formula	space group	case	method	remark	result
2H-WS2	P63/mmc	Cl on S's site next to Ta on W's site, 2H polytype, at the measured lattice, charge 0, atom: Cl with 2 W at 2.47 Å, 1 Ta at 2.50 Å and 4 S at 3.14 to 3.17 Å, part of the defect	HSE06 ΔSCF on r2SCAN geometries	such values missed their lab check, which had only other elements	Cl 2p core-level binding energy shift relative to substitutional Cl on the S site in charge state +1 -0.60 eV
single Nb atom adsorbed on Pt(100)	-	-	r2SCAN+rVV10	this method missed its lab check on metal adatoms; the adatom is metastable, as it's lower once it enters or rearranges the surface	Ead, free-atom reference (negative for exothermic adsorption) -8.383 eV
ZrN(100)-supported Mn_4 cluster (bare support)	-	unreacted on the surface	GGA-PBEsol	the same calculation in r2SCAN+rVV10 missed its lab check	energy of the heaped or upright form relative to the flat-lying form 0.17 eV
In at the Σ13 (31-40)[0001] symmetric tilt grain boundary in hcp Ru	-	one solute atom per 0.83 nm²	r²SCAN	only its sign was checked against measurements; the host has moments that may be an artifact	effect of solute on work of separation, per solute atom, Rice-Wang (positive = cohesion-enhancing, negative = embrittling), without solute rearrangement to other surface sites -1.19 eV; solute-induced change in work of separation, without solute migration to a more stable surface site -0.23 J/m2
Al8Mo3	C2/m	interstitial N next to a vacancy of Al, vacancy on the 4i Al site whose nearest neighbor is Mo at 2.55 Å, cell with β = 101°	RPBE	not checked against measurements	relative formation energy of N (most stable site = 0) under extreme Al-rich conditions, at which a native defect forms at no energy cost 1.57 eV; relative formation energy of N (most stable site = 0) under extreme Mo-rich conditions, at which a native defect forms at no energy cost 0.44 eV; ΔEf relative to the most stable N site (midpoint chemical potentials) 0.89 eV
CoSi2 (cobalt disilicide)	Fm-3m	Ta(i)–Va(Co) pair, in a hole beside the vacant site	r²SCAN	probably only metastable against splitting into two defects	ΔV_rel, 192-site supercell 15.3 Å3; minimum interatomic distance between the defect atom and Si 2.49 angstrom; d(Ta–vac) 2.65 angstrom; Bader charge of the Ta defect atom 0.97 e
unpassivated monoclinic HfO2(-111) surface	-	reaction SiH2(NEt2)2 → SiH2(NEt2)* + NEt2* (dissociative adsorption), cell cross-section 1.31 nm² parallel to the surface	r2SCAN+rVV10	-	Bader partial charge of the reacting hafnium atom at the transition state 2.71 e; Bader partial charge of the reacting oxygen atom at the transition state -1.54 e; Bader partial charge of the reacting silicon atom at the transition state 3.03 e; Bader partial charge of the reacting nitrogen atom at the transition state -1.24 e
H-decorated V_O near the interface of HfO2/SiO2/Si(001), model 2	-	depth 0.8 Å into a-SiO2 above interface 1, the upper Si(001) face	HSE	one site in one model; the passivant doesn't stay bonded at the defect; includes a wider rearrangement of the stack; not checked against measurements	binding energy Eb referenced to an isolated H atom, positive for a bound state, with the defect charge unchanged at 0 0.86 eV
bare Al(111) surface	-	C atom (bonded to H and 2 C) of intact adsorbed hexafluoroacetylacetone (enol), surface coverage 0.91 nm⁻²	PBEsol ΔSCF on r2SCAN+rVV10 geometries	not checked against measurements	core-level C 1s binding-energy shift (relative to C bonded to H and 2 C in gaseous Hhfac, after adding the adsorbate-free surface's work function) -3.12 eV
the aqueous cleavage of the Si-N bond of Si(NH2)F2-N(SiH3)2 (a cluster model of silicon nitride) by HF2⁻ with NH4⁺	-	3 further explicit waters, etchant at 1 mol/L, its parts already together, associative path	ωB97M-V/SMD//B3LYP-D4	this method missed its lab check; the change with temperature is unreliable; probably overstates the barrier, as another protonated group would leave first; ωB97M-V's Si-N barriers are far below those from measured etch rates	ΔG‡(80 °C, largest rise from reactants or any earlier minimum) 42.9 kJ/mol; base-10 logarithm of the per-bond Eyring rate in s⁻¹ at 80 °C and a pre-associated etchant concentration of 1 mol L⁻¹ 6.5
interstitial H in amorphous Sn-Zn oxide (Sn:Zn = 1:1)	-	155-atom sample no. 2, Fermi level at the conduction band minimum, against ½H2	HSE	a learned potential made the glass; not checked against measurements; corrected for the glass's own relaxation	defect formation energy at the lowest-energy site (q = -1, only the hydride counted for q = -1) 0.59 eV
NF3 on a fluorinated β-Ga2O3(010) slab with 2.9 terminal and 8.7 bridging F per square nanometre	-	adsorbed without dissociation, 0.73/nm²	r2SCAN+rVV10	the surface is metastable, as it has a lower form	net charge of the adsorbed species by Bader partitioning 0.07 e; ΔE_vac on adsorption -0.35 eV
PtAl2 (platinum dialuminide)	Fm-3m	bound I–vacancy pair, with the vacancy on the Al site,, I coordinated by 4 Pt and 6 Al	r²SCAN	-	shortest I-Pt interatomic distance 2.70 angstrom; shortest I-Al interatomic distance 3.09 angstrom; I–vacancy distance (vacancy on the nearest ideal Al site) 0.00 angstrom
SiCl2(ads) → SiCl(ads) + Cl(ads) over Cl-precovered (3.5 per nm²) Ni/Si-terminated NiSi(111)	-	1.16 nm² of surface per periodic cell	optB88-vdW//rev-vdW-DF2	the same calculation in rev-vdW-DF2 missed its lab check on clean surfaces' barriers; the saddle has no imaginary mode on a rigid slab; the surface itself rearranges	reaction barrier measured from the adsorbed reactant 0.28 eV; reverse activation energy relative to the separately adsorbed products 0.85 eV; ΔΔE_TS (covered − clean, each vs. gas phase) 0.44 eV
amorphous In-Ga-Zn-O (In:Ga:Zn = 1:1:2)	-	Ga atom (bonded to 4 O at 1.81 to 1.87 Å), pristine, quenched model 7	r2SCAN with semicore states	such values missed their lab check; a learned potential made the glass	⁷¹Ga quadrupole coupling constant (C_Q) 21.1 MHz
reaction Ti(CH3)Cl3(g) + SiH2Cl2(g) → Ti(SiHCl2)Cl3(g) + CH4(g)	-	-	transition-state theory with Eckart tunneling on ωB97M-V//ωB97X-D3(BJ)	not checked against measurements	log₁₀ reaction probability per collision (100 °C, high-pressure limit) -22.0; log₁₀ reaction probability per collision (200 °C, high-pressure limit) -18.7; log₁₀ reaction probability per collision (300 °C, high-pressure limit) -16.5; log₁₀ reaction probability per collision (400 °C, high-pressure limit) -14.9
gaseous WF6(thf)	-	name: hexafluoro(tetrahydrofuran)tungsten	ωB97M-V//ωB97X-D3(BJ)	-	cation total energy change from the neutral's equilibrium geometry to its own (a weakly bound complex of fragments) -1.59 eV; anion ΔE_relax (neutral geometry → loosely bound fragments) -1.25 eV
amorphous InGaZnO4 with 6.9 OH/nm²	-	band of the Zr-O stretch of OH bonded to In and Zr (one mode per cell) at the reacting site before the step O-ZrCl3* + H2O → O-ZrCl2(OH)* + HCl (earlier: ZrCl4 binds at O-H and loses Cl as HCl), cell covering 1.2 square nanometres	GGA-PBEsol	not checked against measurements; one small patch, and a learned potential made the glass; other bonds also changed, which the equation doesn't show; less sure, as it couples to atoms that were held	IIR per cell (E ⊥ surface) 0.0 km/mol
the gas-phase reaction MoO2Br2 + Si(NH2)(OSiH3)3 → MoO(OSi(OSiH3)3)(NH2)Br2	-	second reactant: a molecular model of an amino group on oxide; surface modeled: silicon oxynitride	r2SCAN-D4//ωB97X-D3(BJ)	not checked against measurements; the new group bends back onto the metal, which a surface may not allow	enthalpy of reaction at 298 K -46.1 kJ/mol
amorphous In-Ga mixed oxide with a molar In-to-Ga ratio of 1:2	-	metal with a share of the trapped electrons at interstitial H (charge -1; with two electrons trapped on metals)	HSE06 on r2SCAN geometries	such values missed their lab check, which had only other elements; a learned potential made the glass; some sites may ionize in a larger cell; some sites aren't minima in HSE06; most sites include a lasting rearrangement of the glass; most sites are probably less stable than at charge +1	10-site mean of the magnitude of C_Q = eQV_zz/h for In-115 bound to 5 O 266 MHz
(2×1)-reconstructed silicon (100) surface with one chlorine atom bonded to each dimer atom	-	one impact of a neutral 50 eV Ar atom, incident at 55° from the normal, on a line that passes 0.91 Å from Cl 1.9 Å above the top and 1.65 Å from Si 1.2 Å below the top, slab at 0 K, depths below the host's highest atom, negative above it	r2SCAN molecular dynamics	one trajectory, not a mean	Ek(projectile) at t = 344.4 fs 3.07 eV
amorphous In-Zn oxide (In:Zn = 1:5)	-	O atom (bonded to 2 In and 2 Zn; 2.94 Å from the defect) at interstitial H (charge -1; as a hydroxyl; nearest metals Zn at 2.3 Å, Zn at 2.3 Å, Zn at 2.6 Å, In at 2.6 Å and In at 2.6 Å)	r²SCAN	not checked against measurements; a learned potential made the glass; metals trap two of the electrons, and in HSE06 such forms are almost never as stable as charge +1; without the cell's charged background, about 0.2 eV higher per unit of positive charge; with the core hole its sign may differ	initial-state O 1s core-level binding energy shift relative to the O average in the defect-free film 0.19 eV; ΔEB(O 1s, initial state) with respect to the same site in the defect-free cell 0.03 eV
4-atom In cluster on TiN(111) terminated by a complete NH layer at the positions of the next N layer	-	most stable configuration found, no reaction with the surface	r2SCAN+rVV10	this method missed its lab check; an idealized termination	average adatom–adatom binding energy per atom of the cluster, isolated-adatom reference (positive = attractive) -0.24 eV; E_(N−1) + E1 − EN (adsorbed clusters and isolated adatom) -0.35 eV; per-atom atomisation energy of the adsorbed cluster into gas-phase atoms, leaving the clean slab 1.76 eV; binding energy relative to separate adsorbed clusters of 2 and 2 atoms (positive if bound) -0.49 eV
CpCo(CO)2 adsorbed on bare Pd(111)	-	adsorbed without dissociation, 0.95/nm²	r2SCAN+rVV10	-	net charge of the adsorbed species by Bader partitioning 0.04 e; ΔΦ_ads -0.83 eV